First-principles data

Task: estimate the r2SCAN result for the C–Be complex (C_{B}–Be_{B}) in hexagonal BN (at the measured lattice, charge 0, Cs symmetry, local vibrational mode: the only one) (remark: may lie within the host's longitudinal optical band).
Answer: harmonic wavenumber 1563 cm-1

Task: estimate the LAK with a full core hole on r2SCAN geometries result for an O atom (neighbours Ga at 1.89 Å (which has 4 O), Zn at 2.00 Å (2 O), Zn at 2.13 Å (4 O), In at 2.21 Å (5 O); 2.5 Å from the defect) at an O vacancy (charge 0; the missing O was bonded to 2 In and 1 Zn; nearest metals Zn at 1.6 Å, In at 1.9 Å, In at 2.5 Å, Ga at 3.0 Å and Ga at 3.5 Å) in low-density amorphous InGaZnO₄ (4.75 g/cm³) (remark: such values missed their lab check; a learned potential made the glass).
Answer: shift of the onset of the O K-edge absorption (relative to the same atom without the defect) -0.57 eV and shift of the centroid of the O K-edge absorption (relative to the same atom without the defect) -0.07 eV

Task: estimate the r2SCAN result for a Zn atom (bonded to 4 O; 3.68 Å from the defect) at an O vacancy holding one H (charge -1; as H on metal; the missing O was bonded to 2 In and 2 Zn; nearest metals Zn at 1.8 Å, Zn at 2.0 Å, In at 2.3 Å, In at 2.7 Å and Zn at 3.4 Å) in amorphous ternary oxide containing indium and zinc in a mole ratio of 1 to 5 (remark: such values missed their lab check; a learned potential made the glass; it may ionize in a larger cell; metals trap two of the electrons, and in HSE06 such forms are almost never as stable as charge +1).
Answer: quadrupole coupling C_Q of ⁶⁷Zn 21.0 MHz and field-gradient asymmetry η 0.05

Q: What does r2SCAN give for an O atom (bonded to 2 In and 2 Zn; 3.66 Å from the defect) at an O vacancy with one H 2.9 Å away (charge -1; as H on metal; the missing O was bonded to 1 In and 3 Zn; the metals nearest to the vacant site are Zn at 1.5 Å, Zn at 1.6 Å, Zn at 1.9 Å, In at 2.7 Å and In at 2.9 Å) in amorphous ternary oxide containing indium and zinc in a mole ratio of 1 to 2 (remark: such values missed their lab check; a learned potential made the glass; metals trap two of the electrons, and in HSE06 such forms are almost never as stable as charge +1)?
A: The quadrupole coupling C_Q of ¹⁷O is 2.53 MHz and the field-gradient asymmetry η is 0.71.

Q: What does r2SCAN-D4//ωB97X-D3(BJ) give for the gas-phase protolysis Rh(EtCp)(cod) + HCl → Rh(cod)Cl + EtCpH (EtCpH: 1-ethylcyclopentadiene, cod: 1,5-cyclooctadiene) (remark: the same calculation in ωB97M-V missed its lab check on activation energies; the saddle lies below the separated products)?
A: The activation enthalpy at 298 K (from separated reactants, singlet path) is 46.3 kJ/mol.

Task: estimate the DD-RSH-CAM result for Rh on C's site in Si2CN4 (Aea2) (remark: less sure for a partly filled d or f shell; the carriers may be the host's own; a charge may not be stable).
Answer: transition level above valence band (-2/-3) 5.39 eV and transition level below conduction band (-2/-3) 2.07 eV

Task: estimate the HISS result for the Zr–As complex (Zr_{Si}–As_{Si}) in alpha-quartz O₂Si (spin state with total moment 0 μB for defect charge +1 and 1 μB for defect charge 0) (remark: one charge is never the lowest (negative U); this method missed its lab check).
Answer: transition level above valence band (+1/0) 5.19 eV and transition level below conduction band (+1/0) 3.78 eV

Task: estimate the r2SCAN+rVV10 result for ZrO₂ with the tetragonal P42/nmc structure (coherent with the (101) plane of the polar phase at +3% biaxial strain, in its own most stable orientation) (remark: the tetragonal cell is distorted, and is tetragonal only on average).
Answer: mean bond length of Zr 2.144 Å and mean bond length of O 2.148 Å

Task: estimate the r2SCAN result for a near-interface interstitial H atom in the HfO₂-on-GaN(0001) stack (4.6 Å into a-HfO₂, interface 2 = N-face (0001̄) GaN in contact with HfO₂, 1 O bonding in the +1 charge state, 3 Hf bonding in the -1 charge state, Fermi energy at the GaN VBM, H₂ molecules as reference) (remark: one site in one model; not checked against measurements).
Answer: formation energy (charge +1) -1.91 eV and formation energy (charge -1) 2.45 eV

Task: estimate the DLPNO-CCSD(T)/CBS//B3LYP-D4 plus ωB97M-V/SMD solvation result for the aqueous reaction H2O2 + Hf(OH)3(NH2) → NH3 + Hf(OH)3(OOH) (undissociated molecules at 1 mol/L in pure water, no explicit solvent) (remark: checked against only a few measurements).
Answer: Gibbs energy of reaction at 25 °C -78.5 kJ/mol

Q: What does PBEsol give for the band of the bend of CH bonded to two C and Ir (mixed with the C-C stretch of CH bonded to two C and Ir; the 3rd highest in wavenumber of 5 such; 2 modes per cell) at the reacting site before the step C5H5* + H* → CpH (earlier: CpH dissociates at a bond to H) on bare Ir(111) (1.0 nm² cell) (remark: such values missed their lab check in r2SCAN+rVV10)?
A: The harmonic wavenumber (intensity-weighted mean) is 1029 cm-1.

Task: estimate the transition-state theory on RPBE with r2SCAN+rVV10's prefactor result for a single Al adatom at a B-type step on Al(111) with Ta in every other edge site (remark: the same calculation in r2SCAN+rVV10 missed its lab check on barriers; the added element's arrangement is assumed).
Answer: rate per path of descending the step by a hop (25 °C) 2e+09 s⁻¹, rate per path of descending the step by a hop (100 °C) 8.4e+09 s⁻¹, rate per path of descending the step by a hop (250 °C) 4.4e+10 s⁻¹ and rate per path of descending the step by a hop (400 °C) 1.1e+11 s⁻¹

Q: What does rev-vdW-DF2//r2SCAN+rVV10 give for the reaction O-H* + MgCp2 → O-Mg(C5H5)* + CpH (first ligand exchange) on hydroxylated anatase-phase TiO₂ (001), terminal OH site density 4.7 per nm² (1.28 nm² simulation cell) (remark: not checked against measurements)?
A: The reaction energy (from the separated reactants to the separated products) is -0.67 eV, the reaction energy (from the separated reactants to the separated products, at the best site found) is -1.14 eV, the reaction energy (from the separated reactants to the adsorbed products, before desorption) is -1.03 eV and the desorption energy of the gaseous product is 0.36 eV.

Q: What does r2SCAN+rVV10 on r2SCAN geometries give for the recoil ejection of Hf from the surface of monoclinic HfO₂(001), bare and reconstructed (50° off-normal (outward) kick at a random open azimuth on the Hf atom 0.92 Å under the highest atom, 5-fold Hf-O bonded to the surface, 1.06 nm² surface cell at 0 K) (remark: not checked against measurements)?
A: The frozen-atom removal energy (to take neutral Hf far away with every atom frozen) is 23.56 eV.

Q: What does HSE06 + a hydrogenic model with r2SCAN's band mass give for P substituting for Pb in rock-salt PbSe (remark: spin-orbit coupling matters here, and is left out; this method missed its lab check)?
A: The transition level above valence band (+1/0) is 0.72 eV and the transition level below conduction band (+1/0) is 0.00 eV.

Q: What does LAK on r2SCAN geometries give for an In atom (neighbours O at 2.04, 2.08, 2.15, 2.17 and 2.19 Å; nearest metal Ga at 2.99 Å; 4.38 Å from the defect) at an O vacancy with one H 3.5 Å away (charge 0; as H on metal; the missing O was bonded to 2 In, 1 Ga and 1 Zn; the metals nearest to the vacant site are Zn at 1.9 Å, In at 1.9 Å, Zn at 2.7 Å, In at 2.7 Å and In at 3.5 Å) in a-InGaZnO (In:Ga:Zn = 4:1:1) (remark: a learned potential made the glass; it may ionize in a larger cell; this form is never the stable one in HSE06)?
A: The net s spin on the atom (in its PAW sphere) is 0.002 electrons, the net p spin on the atom (in its PAW sphere) is 0.001 electrons and the net d spin on the atom (in its PAW sphere) is 0.000 electrons.